Computed values

Calculations on a random distribution of Ti on the Si sublattice of orthorhombic Si₂Ti (Fddd, #70) (6.2 per 100 lattice sites, or 9% of the Si sites) with PBEsol yield a density of states at the Fermi level of 0.53 states/(eV atom).
With PBEsol, we obtain for a random distribution of molybdenum vacancies in tetragonal MoSi₂ (I4/mmm, #139) (12.2 per 100 lattice sites, or 37% of the Mo sites) (remark: many defects may have changed form on relaxing) a density of states at the Fermi level of 0.24 states/(eV atom).
With r2SCAN on PBEsol geometries, we obtain for randomly placed Ru atoms on Al sites in Ru2Al3 (I4/mmm) (3.0 per 100 lattice sites, or 5% of the Al sites) (remark: run without spin, though such a defect may be magnetic) a density of states at the Fermi level of 0.36 states/(eV atom).
With PBEsol, we obtain for randomly placed interstitial N atoms in Rh (Fm-3m) (12.0 per 100 lattice sites) a density of states at the Fermi level of 1.5 states/(eV atom).
With r2SCAN on PBEsol geometries, we obtain for randomly placed Al atoms on Ni sites in Al3Ni (Pnma) (6.2 per 100 lattice sites, or 25% of the Ni sites) (remark: many defects may have changed form on relaxing; a cell changed shape, which a film might not allow) a density of states at the Fermi level of 0.28 states/(eV atom).
With PBEsol on rescaled r2SCAN geometries, we obtain for a self-supporting film (orientation (100), thickness 1.84 nm) of cubic Al₃Sc (Pm3̄m, #221) (9 atomic layers, both faces Al-terminated) a density of states at the Fermi level of 0.259 states/(eV atom).
With r2SCAN on PBEsol geometries, we obtain for site-exchange disorder in hexagonal Pd₂Si (P6̄2m, #189) (long-range order parameter 0.76, where 1 is ordered and 0 random) (remark: the lattice partly rebuilt itself on relaxing; a cell changed shape, which a film might not allow; not fully relaxed) a density of states at the Fermi level of 0.26 states/(eV atom) and a total energy per atom referenced to the perfect lattice of 0.142 eV/atom.
With r2SCAN, we obtain for a self-supporting film (orientation (100), thickness 1.1 nm) of cubic Mo (Im3̄m, #229) (7 atomic layers, with 10.1 F atoms/nm² adsorbed in an ordered layer on the top face) (remark: its moments are unsure; a lower magnetic state may have been missed) a Fermi-level DOS normalized per conductor atom of 0.726 states/(eV atom).
Calculations on a random distribution of nitrogen vacancies in cubic NTi (Fm3̄m, #225) (5.8 per 100 lattice sites, or 12% of the N sites) with r2SCAN on PBEsol geometries yield a density of states at the Fermi level of 0.41 states/(eV atom).
With r2SCAN on PBEsol geometries, we obtain for randomly placed Ge atoms on Si sites in WSi2 (I4/mmm) (5.8 per 100 lattice sites, or 9% of the Si sites) a density of states at the Fermi level of 0.083 states/(eV atom).
With PBEsol on rescaled r2SCAN geometries, we obtain for a self-supporting film (orientation (100), thickness 1.11 nm) of cubic W (Im3̄m, #229) (7 atomic layers) (remark: the relaxation wasn't fully converged; functionals differ widely on its moments) a density of states at the Fermi level of 0.954 states/(eV atom).
Calculations on a self-supporting film (orientation (100), thickness 1.3 nm) of orthorhombic SiTi (Pnma, #62) (16 atomic layers, both faces Ti-terminated and cut 0.86 Å above the next Si layer) with r2SCAN yield a density of states at the Fermi level of 0.280 states/(eV atom).
With r2SCAN on PBEsol geometries, we obtain for a random distribution of aluminum vacancies in tetragonal Al₃Ta (I4/mmm, #139) (D022 structure, 6.2 per 100 lattice sites, or 8% of the Al sites) a density of states at the Fermi level of 0.40 states/(eV atom).
With RPBE on rescaled r2SCAN geometries, we obtain for a self-supporting film (orientation (111), thickness 0.69 nm) of cubic Al (Fm3̄m, #225) (3 atomic layers, with 7.3 O atoms/nm² adsorbed in an ordered layer on the top face) a Fermi-level DOS normalized per conductor atom of 0.396 states/(eV atom).
Calculations on a freestanding NW (wire axis ∥ [001], D = 0.47 nm) of orthorhombic NiSi (Pnma, #62) (8 atoms per repeat, as Ni4Si4) with PBEsol on rescaled r2SCAN geometries yield a density of states at the Fermi level of 0.624 states/(eV atom).
Calculations on a self-supporting film (orientation (112̄0), thickness 1.76 nm) of hexagonal NTa (P6̄m2, #187) (12 atomic layers) with r2SCAN (remark: magnetic here, unlike the bulk, perhaps spuriously) yield a density of states at the Fermi level of 0.168 states/(eV atom).
With LDA on PBEsol geometries, we obtain for a random distribution of Hf on the Al sublattice of orthorhombic AlHf (Cmcm, #63) (6.2 per 100 lattice sites, or 12% of the Al sites) a density of states at the Fermi level of 0.66 states/(eV atom).
Calculations on a free-standing 0.43 nm thick (111) film of RuAl (Pm-3m) (5 atomic layers, both faces Al-terminated) with PBEsol + non-self-consistent spin-orbit coupling on rescaled r2SCAN geometries (remark: functionals differ widely on its moments) yield a density of states at the Fermi level of 0.810 states/(eV atom).
With LDA on PBEsol geometries, we obtain for site-exchange disorder in orthorhombic Ni₂Si (Pnma, #62) (long-range order parameter 0.74, where 1 is ordered and 0 random) (remark: a cell changed shape, which a film might not allow) a density of states at the Fermi level of 0.55 states/(eV atom) and a total energy per atom referenced to the perfect lattice of 0.156 eV/atom.
With PBEsol + non-self-consistent spin-orbit coupling on rescaled r2SCAN geometries, we obtain for a free-standing 0.47 nm thick (10-10) film of Ru (P63/mmc) (4 atomic layers, both faces Ru-terminated and cut 0.78 Å above the next layer) a density of states at the Fermi level of 1.39 states/(eV atom).
Calculations on a self-supporting film (orientation (110), thickness 0.99 nm) of tetragonal Al₂Cu (I4/mcm, #140) (9 atomic layers, both faces Al-terminated and cut 1.35 Å above the next Al layer, with 4.9 H atoms/nm² adsorbed in an ordered layer on the top face) with r2SCAN yield a Fermi-level DOS normalized per conductor atom of 0.366 states/(eV atom).
With RPBE on rescaled PBEsol geometries, we obtain for a self-supporting film (orientation (111), thickness 0.8 nm) of cubic Co (Fm3̄m, #225) (4 atomic layers) (remark: a lower magnetic state may have been missed) a density of states at the Fermi level of 0.593 states/(eV atom).
Calculations on a free-standing 0.62 nm thick (111) film of NiSi2 (Fm-3m) (6 atomic layers, both faces Si-terminated and cut 0.78 Å above the next Ni layer, with 8 F atoms/nm² adsorbed in an ordered layer on the top face) with RPBE on rescaled r2SCAN geometries yield a Fermi-level DOS normalized per conductor atom of 0.453 states/(eV atom).
With PBEsol, we obtain for a random distribution of Lu on the Al sublattice of cubic Al₃Lu (Pm3̄m, #221) (5.8 per 100 lattice sites, or 8% of the Al sites) a density of states at the Fermi level of 0.44 states/(eV atom).
With PBEsol on rescaled r2SCAN geometries, we obtain for a self-supporting film (orientation (110), thickness 0.7 nm) of cubic Nb (Im3̄m, #229) (3 atomic layers) a density of states at the Fermi level of 1.26 states/(eV atom).
Calculations on a random distribution of aluminum vacancies in monoclinic AlCu (C2/m, #12) (6.0 per 100 lattice sites, or 12% of the Al sites) with PBEsol yield a density of states at the Fermi level of 0.27 states/(eV atom).
Calculations on a random distribution of aluminum vacancies in cubic AlLi (Fd3̄m, #227) (6.2 per 100 lattice sites, or 12% of the Al sites) with PBEsol (remark: many defects may have changed form on relaxing) yield a density of states at the Fermi level of 0.21 states/(eV atom).
With PBEsol, we obtain for H atoms randomly occupying interstitial sites in cubic AlIr (Pm3̄m, #221) (6.1 per 100 lattice sites) (remark: a cell changed shape, which a film might not allow; not fully relaxed) a density of states at the Fermi level of 0.27 states/(eV atom).
Calculations on a random distribution of platinum vacancies in orthorhombic PtSi (Pnma, #62) (3.0 per 100 lattice sites, or 6% of the Pt sites) with LDA on PBEsol geometries (remark: the perfect host distorts too) yield a density of states at the Fermi level of 0.23 states/(eV atom).
With r2SCAN, we obtain for a freestanding NW (wire axis ∥ [21̄1̄0], D = 0.46 nm) of hexagonal Si₂V (P6₂22, #180) (6 atoms per repeat, as V2Si4) (remark: magnetic here, unlike the bulk, perhaps spuriously; its moments gain little, and may vanish with more k-points) a N(EF) (with broadening, EF within the gap) of 0.000 states/(eV atom).
With r2SCAN, we obtain for a self-supporting film (orientation (112), thickness 0.68 nm) of tetragonal AsNb (I4₁md, #109) (6 atomic layers, unlike faces with the top one Nb-terminated) (remark: magnetic here, unlike the bulk, perhaps spuriously; functionals differ widely on its moments) a N(EF) (with broadening, EF within the gap) of 0.110 states/(eV atom).
With r2SCAN, we obtain for a freestanding NW (wire axis ∥ [100], D = 1.04 nm) of cubic CoSi₂ (Fm3̄m, #225) (36 atoms per repeat, as Co12Si24) (remark: magnetic here, unlike the bulk, perhaps spuriously) a density of states at the Fermi level of 0.214 states/(eV atom).